Computed values

In4(P2S6)3 [No. 14] by r2SCAN+rVV10 -> compression modulus 28 GPa